crystal  symmetry  method  result
ordered Zn0.2Hg0.8S0.2Se0.2Te0.6  Cm, No. 8  PBEsol  bulk elastic modulus 47 GPa
SrGa4S7 (strontium gallium sulfide)  C2/c, No. 15  PBEsol  formation energy from the elements -0.95 eV/atom